First-principles data

Formula & Symmetry & Case & Method & Remark & Result \\
\hline
GaN & - & Mn-Li pair (Mn_{Ga}–Li_{Ga}), q = -2, point group Cs & PBEsol at r2SCAN's lattice & - & average Li–N bond length over 3 bonds to the defect Li 2.020 Å \\
La/P co-substituted rutile TiO2 (1 La and 1 P per 16 f.u., each replacing one Ti) & - & most stable arrangement identified, P1 cell fully relaxed at 0 GPa & r2SCAN+rVV10 & not checked against measurements; the rutile cell is partly reconstructed; the rutile cell can't hold a distortion that may lower it & average Ti bond length 1.933 Å; min. Ti bond length 1.733 Å; effective CN of Ti atoms 5.3; largest Ti displacement magnitude u_max from ideal positions 0.26 Å; average P bond length 1.542 Å; min. P bond length 1.535 Å \\
α-cristobalite SiO2(101) with 4.9 single silanols per nm² & - & band of the antisymmetric B-O stretch of OH bonded to B (one mode per cell) at the reacting site before the step B-O-H* + HfCl4 → B-O-HfCl3* + HCl (earlier: BCl3 binds at O-H and loses Cl as HCl, then H2O replaces the grafted group's Cl with OH, releasing HCl (twice)), 1.6 nm² cell & PBEsol & such values missed their lab check in r2SCAN+rVV10 & wave number (harmonic) 1349 cm⁻¹ \\
CCHCHCHCHC(ads) → CCHCHCHCC(ads) + H(ads) on Ir(111) at a N precoverage of 3.9 nm⁻² & - & cell cross-section 1.03 nm^2 & r2SCAN+rVV10//rev-vdW-DF2 & not checked against measurements; the layer rearranges into a higher form than its reference, and a lower one may exist & reaction energy at infinite separation of the adsorbed species 0.56 eV \\
In interstitial in a-La2O3 & - & q = +1, mean over supercells & PBEsol on r2SCAN geometries & not checked against measurements; a learned potential made the glass; a lower path may be missing; the glass settles at the lowest site, which raises the barrier & energy barrier to migrate 10 Å from the most stable site 2.87 eV \\
4H-SiC & No. 186 & O-N pair (O_{C}–N_{C}), at two h-type C lattice sites, spin moment 0 μB in the +3 charge state and 1 μB in the +2 charge state & HSE06 & the pair isn't bound at some charges; such values missed their lab check & lattice relaxation energy in charge state +3, starting from the relaxed structure of charge state +2 1.14 eV; Huang–Rhys S of the final charge state +3 after a vertical transition at the geometry of charge state +2 22; effective vibrational quantum ħΩ at charge +3 along the generalized coordinate Q between charge states +3 and +2 49 meV; lattice relaxation energy in charge state +2, starting from the relaxed structure of charge state +3 0.46 eV; Huang–Rhys S of the final charge state +2 after a vertical transition at the geometry of charge state +3 9.0; effective vibrational quantum ħΩ at charge +2 along the generalized coordinate Q between charge states +3 and +2 45 meV \\
aqueous-phase [TeO(H3SiO4)2(OH)3]− & - & octahedral, singlet, ligand bound by 2 O, protonated at O ×6; ligand, in any protonation state: silicate & ωB97M-V/SMD//B3LYP-D4 with no outer waters & - & WBO_min(Te–O_ligand) 0.50; highest Wiberg bond order from Te to the ligand's O 0.53; WBI for the terminal Te–oxo bond 0.83; minimum Te–OH Wiberg bond order 0.57; highest Wiberg bond index (WBI) between Te and a hydroxide ligand 0.60 \\
Al2O3 on InP(001) with In termination & - & In dangling bond (backed by two P and one O) (charge 0; spin moment 1 μB; 0.4 Å into the InP from the interface; nearest its centre are In at 0.0 Å, O at 2.2 Å and P at 2.6 Å) in a stack & PBEsol on HSE06 geometries & atoms' shifts narrowly missed their lab check; one small model of the interface & defect-induced O 1s BE shift in the initial-state approximation (one atom, 3.8 Å from the defect center) 0.08 eV; defect-induced In 3d BE shift in the initial-state approximation (one atom, 3.9 Å from the defect center) -0.06 eV; defect-induced initial-state O 1s binding-energy shift averaged over 2 atoms 4.0 Å from the defect center 0.01 eV; defect-induced Al 2p BE shift in the initial-state approximation (one atom, 4.1 Å from the defect center) 0.04 eV; defect-induced initial-state In 3d binding-energy shift averaged over 2 atoms 4.2 Å from the defect center 0.00 eV; defect-induced initial-state In 3d binding-energy shift averaged over 3 atoms 4.3 Å from the defect center 0.00 eV \\
amorphous In-Ga-Zn-O (In:Ga:Zn = 1:3:6) & - & Zn atom (bonded to 4 O; 3.88 Å from the defect) at an O vacancy (charge 0; the missing O was bonded to 2 Ga and 2 Zn; nearest metals Ga at 1.5 Å, Zn at 1.6 Å, Zn at 2.3 Å, Ga at 2.7 Å and Ga at 3.5 Å) & r2SCAN & not checked against measurements; a learned potential made the glass; with the core hole its sign may differ & initial-state contribution to the Zn 1s binding energy shift from the average over Zn atoms in the defect-free film 0.14 eV; initial-state zinc 1s core-electron binding energy minus that of the same atom without the defect -0.08 eV \\
reaction Ni(iPr-amd)2* → Ni(iPr-amd)* + iPr-amd* on Ni/Si-terminated NiSi(111) & - & iPr-amd: N,N'-diisopropylacetamidinate & rev-vdW-DF2 & this method missed its lab check; the surface itself rearranges; no saddle was found on the path & activation energy along the proposed path, from the adsorbed reactant 0.74 eV; maximum energy along the proposed reaction path, relative to the gas-phase reactant -2.82 eV \\
clean (111) surface of aluminum & - & surface Al atom (bonded to 8 Al, and to O of the adsorbate; 0.2 Å above the adsorbate-free surface's top heavy atom) beside intact adsorbed HCOOH, adsorption density 0.91 nm⁻² & r2SCAN+rVV10 & - & d_min(Al–Al) 2.73 Å; longest Al–Al bond length 2.96 Å; surface–adsorbate Al–O bond length 1.92 Å \\
pristine In0.5Ga0.5As (110) facet & - & N atom (bonded to 2 H and N, and to Ga of the surface) of intact adsorbed N2H4, adsorption density 0.69 nm⁻² & PBEsol ΔSCF on r2SCAN+rVV10 geometries & its lab check passed, but had no case like this; the alloy is an ordered stand-in & N 1s core-level binding energy (CLBE, from the surface's pre-adsorption vacuum level, aligned to one measured peak) 405.66 eV \\
gaseous Cr(C6H6FN)(CO)3 (C6H6FN has SMILES Nc1ccc(F)cc1) & - & from the crystal with space group Pnma, 4 formula units per primitive cell & rev-vdW-DF2 & - & dipole moment μ 6.47 D; d_avg(Cr–C) 2.094 Å \\
amorphous In-Ga-Zn-O (In:Ga:Zn = 2:1:3) & - & O atom (neighbours Ga at 1.82 Å (which has 4 O), Zn at 1.97 Å (4 O), In at 2.19 Å (5 O)), quenched sample no. 4, free of defects, convolved with a 1 eV broadening function, energies calibrated on the observed peak of ZnO & r2SCAN with a full core hole & such values missed their lab check; a learned potential made the glass & O K-edge absorption onset at a cross section of 0.25 Mb 531.66 eV; centroid energy of the O K-edge absorption spectrum between 528 and 548 eV 538.42 eV; E_peak (O K-edge XAS, peak 1 of 4) 532.9 eV; position of the 2nd of 4 oxygen K-edge absorption peaks 537.3 eV; O K-edge photoabsorption peak location (no. 3 of 4) 544.0 eV; photon energy of the 4th of 4 absorption maxima at the oxygen K edge 546.2 eV \\
reaction BBr3(g) + Si2Cl6(g) → BBr2SiCl3(g) + SiBrCl3(g) & - & - & ωB97M-V//ωB97X-D3(BJ) & not checked against measurements & activation enthalpy at 298 K relative to the separated reactants on the singlet surface 231.5 kJ mol⁻¹ \\
AlN (P63mc) with Te on 6.25% of the N sites (3.0×10²¹ cm⁻³) & - & periodic array of neutral dopants, at the undoped r2SCAN lattice, no spin-orbit coupling & TASK on r2SCAN geometries & not checked against measurements; the structure may be peculiar to so small a cell & calculated first moment of the minority-spin Te p-derived in-gap band, measured from the VBM 0.92 eV; calculated lowest energy of the minority-spin Te p-like state in the forbidden gap, measured from the valence-band maximum 0.59 eV; calculated top of the minority-spin-channel Te p defect band in the gap, referenced to the VBM 1.43 eV; filling of the minority-spin Te p level in the gap 100 %; share on Te of the minority-spin Te p level in the gap 48 % \\
beta-Ga2O3 & - & K substitutional on Ga (K_{Ga}), Ga site type: 6 × O at mean 2.00 Å, spin polarization 0 μB at q = 0 and 1 μB at q = -1 & HISS & a lower electronic state was found; one charge is never the lowest (negative U); one vibration describes it poorly; the host also self-traps holes; such barriers missed their lab check, and real ones can be far lower & E_b,p (classical, CC diagram, q = -1 before capture) 0.54 eV \\
hydrogen interstitial near the heterointerface of an amorphous Al2O3 film on amorphous Si3N4 & - & host a-Si3N4, depth from interface 2: 3.8 Å, bonded neighbors: 1 N at q = +1, 1 Si at q = -1 & r2SCAN & one site in one model; a metastable level in HSE06; its rebonding leaves an atom further out short of a bond; the H stays a proton, with its electrons on the stack's own atoms; not converged with the cell's size; its depth differs with its charge; the same calculation in HSE06 missed its lab check & trap energy E_T − E_V for the 0/-1 transition, with respect to the a-Si3N4 valence band 0.15 eV \\
wurtzite AlN & P63mc & Si on Al's site next to a vacancy of Al, charge +1, spin 3/2, about C1 symmetry, nucleus: Si with 4 N at 1.70 to 1.79 Å, part of the defect, 5.02 Å from the atom with the most spin & PBEsol on HSE06 geometries & the ground state is unsure & site spin magnetisation (Voronoi-cell integration) 0.003 electrons \\
anatase TiO2 & - & Ti vacancy (V_{Ti}), net magnetization 1 μB (q = -1), 0 μB (q = -2), metastable geometry for q = -1 & HSE06 & one charge is never the lowest (negative U); the carrier changes its orbital on the way; the host also self-traps holes; such barriers missed their lab check, and real ones can be far lower & hole capture barrier from Marcus theory (initial charge state -2) 0.00 eV \\
the reaction AlH2(MeCp)* → AlH(MeCp)* + H* on Al-terminated D023-ZrAl3(110) & - & - & optB88-vdW//rev-vdW-DF2 & the same calculation in rev-vdW-DF2 missed its lab check & activation barrier relative to the adsorbed reactant 0.43 eV; transition-state energy relative to the gas-phase reactant -2.13 eV \\
gaseous MeCp & - & name: methylcyclopentadienyl radical & binary-encounter-Bethe (BEB) theory on G0W0 levels//ωB97X-D3(BJ) & this method missed its lab check & peak value of the total electron ionisation cross-section Q_ion 15.1 Å² \\
c-BN & - & C-C pair (C_{N}–C_{B}), spin-1/2 center with charge +1, near-Cs symmetry & r2SCAN on HSE06 geometries & - & total spin-up minus spin-down population of the B atoms 0.10 electrons; total spin-up minus spin-down population of the C atoms 0.24 electrons; total spin-up minus spin-down population of the N atoms 0.66 electrons \\
hexagonal Ti2AlN & No. 194 & MAX phase, shear on the (0001) plane in the [1-100] direction, all other stress components relaxed & r2SCAN & - & energy increase ΔE relative to the unsheared crystal at 13.1% shear strain 84.4 meV/atom; energy increase ΔE relative to the unsheared crystal at 13.6% shear strain 88.8 meV/atom; energy increase ΔE relative to the unsheared crystal at 14% shear strain 93.3 meV/atom \\
clean (100) surface of germanium with p(2×2) ordering of buckled dimers & - & F atom (bonded to Ge of the surface; F-surface Ge 1.76 Å) of reacted SF4 (split into F2S (on Ge) and 2 × F (on Ge)), adsorption density 0.78 nm⁻² & HSE06 ΔSCF on r2SCAN+rVV10 geometries & its lab check passed, but had no case like this; other products may be lower & F 1s core-level binding energy (CLBE, from the surface's pre-adsorption vacuum level, aligned to one measured peak) 688.77 eV \\
polar orthorhombic (Pca21) Hf0.5Zr0.5O2 with Zn on 3.12% of the cation sites and W on 3.12% of the cation sites & - & stress-free, one quasi-random Hf15Zr15ZnWO64 cell, uniform polarization reversal with the polar and spacer layers swapping roles & HSE06 on r2SCAN+rVV10 geometries & another path to the same state is lower & calculated band gap (at the transition state) 4.3 eV \\
Mo–N bond breaking by HF2⁻(aq) in the MoO2(OH)-NHMoO2OH cluster model of an oxidized Mo nitride surface & - & 3 additional explicit H₂O, etchant at 1 mol L⁻¹, path starting with binding of the new group at the metal center & r2SCAN-D4/SMD//B3LYP-D4 & this method missed its lab check; another path, with a much lower barrier, may be taken instead; the metal has fewer neighbors than in many solids, so may react far more easily than its film; the metal may hold too few waters; ωB97M-V's barriers on metals are below measured ones; forms with a further bridge, which can be much lower, were left out & effective activation Gibbs energy at 25 °C (maximum rise above the lowest preceding minimum, reactants included) 23.7 kJ mol⁻¹; log₁₀(k_TST/s⁻¹) per bond (25 °C, [etchant] = 1 M) 8.6 \\
post-reaction complex of the gas-phase protolysis RhF6 + (CH3)3CNH2 → Rh((CH3)3CNH)F5 + HF & - & spin multiplicity 4 & ωB97X-D3(BJ) & - & Rh–F distance (bond broken in the reaction) 3.59 Å; MBO of the Rh–F bond that breaks in the reaction 0.00; H–N distance (bond broken in the reaction) 2.72 Å; MBO of the H–N bond that breaks in the reaction 0.00; d(Rh–N) for the bond formed by the reaction 2.03 Å; Mayer bond order for the rhodium–nitrogen bond established in the course of the reaction 0.63 \\
bare tetragonal SrTiO3(001), SrO-ended, after 0.8 O per nm² were each replaced by 2 Cl & - & 1.21 nm^2 surface supercell & r2SCAN+rVV10 & - & mean Bader charge before modification of surface Ti bonded to 1 Cl of the added atoms 2.32 e; post-modification mean Bader charge of surface Ti bound to 1 added Cl 2.27 e; mean d(Ti–O) of intact back bonds, pre-modification, surface Ti receiving 1 added Cl 1.957 Å; mean bond distance from surface Ti carrying 1 added Cl to its back-bonded O neighbors, intact bonds, after modification 1.897 Å \\
corundum (Al2O3) & - & Sc substitutional on Al (Sc_{Al}), charge +1, spin 1/2, about C1 symmetry, nucleus: Al with 6 O at 1.84 to 1.97 Å, 1.92 Å from the atom with the most spin & HSE06 & the isotropic part lacks core polarization & a_iso(²⁷Al) -14.0 MHz; ²⁷Al dipolar hyperfine coupling b (A_∥ = a_iso + 2b) 0.91 MHz \\
Cl/Si(100)-(2×1) with Cl-Si-Si-Cl dimers & - & etch step (*Si)2(*SiCl)SiCl + H2O(g) → (*Si)2SiCl(OH) + *SiHCl (H2O breaking the Si-Si dimer bond), supercell cross-section 1.18 nm² & r2SCAN+rVV10 & not checked against measurements & E_ads of the reactant (negative if bound) -0.39 eV \\
reactant complex of the gas-phase protolysis Rh(hfac)(CO)2 + HN(CH3)2 → Rh(N(CH3)2)(CO)2 + Hhfac & - & singlet; Hhfac: hexafluoroacetylacetone (enol), hfac: hexafluoroacetylacetonate & ωB97X-D3(BJ) & - & ΔS with respect to the free reactants at 298 K and 1 bar -161.7 J/(mol K); Hirshfeld charge of the first reactant fragment -0.25 e \\